HgPSe2S, atomically thin sheet | PW91 | calculated smallest direct gap: 1.507 eV
manganese metagermanate (R3, rhombohedral), on the lattice of MnSnO3 | DFT (PBEsol) (remark: doubtful) | density of states within about 0.2 eV of the Fermi level: 0.218 states/eV per atom
Hf3Zr2N5 (C2/m, monoclinic), -2.4% uniaxial strain along [001], other dimensions held | DFT (PBE) | density of states at the Fermi level: 0.297 states/eV per atom | energy relative to the unstrained cell: 12.35 meV/atom | uniaxial stress, positive in tension: -14.28 GPa
dipraseodymium trioxide (P-3m1, trigonal) | LAK | energy of formation: -3.79 eV/atom; vs experimental value: formation enthalpy = -1820 kJ/mol (A-type hexagonal, 298 K)